* oxygen vacancy in amorphous indium–gallium–magnesium oxide (In:Ga:Mg atomic ratio 1:1:1), O environment 3In + 1Mg, 4-site mean: DFT-HSE06 (remark: a learned potential made the glass; probably too shallow; leaves out levels buried in the valence band) occupied defect Kohn–Sham eigenvalue relative to the CBM, charge 0 -1.38 eV
* reaction Ni(tmeda)Cl2* → Ni(tmeda)Cl* + Cl* on Ni/Si-terminated NiSi(111) precovered with 5.2 CH3 per nm², 1.54 nm² cell, tmeda: tetramethylethylenediamine: harmonic transition-state theory on optB88-vdW//rev-vdW-DF2 (remark: the same calculation in rev-vdW-DF2 missed its lab check on clean surfaces' barriers; DFT didn't follow the whole path; may be too fast, as any rise to the separated fragments isn't counted) 200 °C forward rate constant, log10(k/s⁻¹) 2.6, 300 °C forward rate constant, log10(k/s⁻¹) 4.4, 400 °C forward rate constant, log10(k/s⁻¹) 5.6, common logarithm of the reaction probability per surface collision from the gas phase at 300 °C, layer blocking not included -6.2